Calculated properties

compound  space group  system  method  result
Ge5Si2C  P3m1  +1.5% uniaxial strain along [11-20]  GFN1-xTB (tight binding)  electronic density of states near the Fermi level (within about 0.2 eV) 0.104 states/eV per atom; E(ε) − E(0) 0.567 meV atom⁻¹; uniaxial stress (tension positive) 0.719 GPa
tetragonal In2GaScN4  I-4  ε_biax = +1.6% in the (100) plane  PBEsol  E(ε) − E(0) 2.989 meV atom⁻¹; ⟨σ∥⟩ (tension positive) 2.154 GPa
trigonal Cd4HgS5  P3m1  -  PBEsol  calculated min. direct gap 0.392 eV
Ga2AlP3  Imm2  -  MACE-MPA-0 (machine-learned potential)  polycrystalline shear modulus in the Voigt-Reuss-Hill approximation 42.13 GPa; VRH Young's modulus 108.5 GPa